Calculated properties

BiSr3O6 (#148) by r2SCAN meta-GGA => rms displacement at 298 K (Sr, c) 0.099 Å, rms displacement at 298 K (Sr, perpendicular to c) 0.089 Å, rms displacement at 298 K (Bi, c) 0.084 Å, rms displacement at 298 K (Bi, perpendicular to c) 0.079 Å, rms displacement at 298 K (O, c) 0.110 Å, rms displacement at 298 K (O, perpendicular to c) 0.101 Å
ZrPbSr2O6 (#14) by r2SCAN meta-GGA => rms displacement at 298 K (Zr, a) 0.060 Å, rms displacement at 298 K (Zr, b) 0.060 Å, rms displacement at 298 K (Zr, c) 0.060 Å, rms displacement at 298 K (O, a) 0.090 Å, rms displacement at 298 K (O, b) 0.093 Å, rms displacement at 298 K (O, c) 0.092 Å
Mg3Si9B36C (#160) by r2SCAN meta-GGA => rms displacement at 298 K (C, c) 0.052 Å, rms displacement at 298 K (C, perpendicular to c) 0.056 Å
xenotime yttrium phosphate (#141) by r2SCAN meta-GGA => rms displacement at 298 K (Y, c) 0.053 Å, rms displacement at 298 K (Y, perpendicular to c) 0.066 Å, rms displacement at 298 K (P, c) 0.050 Å, rms displacement at 298 K (P, perpendicular to c) 0.064 Å, rms displacement at 298 K (O, c) 0.070 Å, rms displacement at 298 K (O, perpendicular to c) 0.087 Å